First-principles data

We ran r2SCAN meta-GGA on B2BiCaGaO7 (Cmm2) and found that its mean Bader charge (Ca) is 1.63 e, its mean Bader charge (Bi) is 2.02 e, its mean Bader charge (Ga) is 1.97 e, its mean Bader charge (B) is 2.43 e and its mean Bader charge (O) is -1.50 e. When BaCl18CsTa6 (P-31c) is calculated with r²SCAN+rVV10, the mean Bader charge (Cs) is 0.90 e, the mean Bader charge (Ba) is 1.64 e, the mean Bader charge (Ta) is 1.50 e and the mean Bader charge (Cl) is -0.64 e. When CrTa2O6 (P21/c) is calculated with r²SCAN+U, the mean Bader charge (Cr) is 1.62 e, the mean Bader charge (Ta) is 3.03 e and the mean Bader charge (O) is -1.28 e. We ran r²SCAN+rVV10 on PaRb3Sc3Te8 (R-3m) and found that its mean Bader charge (Rb) is 0.78 e, its mean Bader charge (Sc) is 1.72 e, its mean Bader charge (Pa) is 1.91 e and its mean Bader charge (Te) is -1.18 e. We ran r2SCAN meta-GGA on La2MgSr (Immm) and found that its mean Bader charge (Sr) is 1.11 e, its mean Bader charge (La) is -0.10 e and its mean Bader charge (Mg) is -0.91 e. We ran r2SCAN meta-GGA on Co3GeMn2 (Cmmm) and found that its mean Bader charge (Mn) is 0.53 e, its mean Bader charge (Co) is -0.35 e and its mean Bader charge (Ge) is -0.03 e. We ran r²SCAN+rVV10 on Cs2SeSiTe2 (C2/m) and found that its mean Bader charge (Cs) is 0.79 e, its mean Bader charge (Si) is 1.45 e, its mean Bader charge (Te) is -0.91 e and its mean Bader charge (Se) is -1.20 e. We ran r2SCAN meta-GGA on Pd2PtSb (F-43m) and found that its mean Bader charge (Pd) is -0.11 e, its mean Bader charge (Pt) is -0.52 e and its mean Bader charge (Sb) is 0.75 e.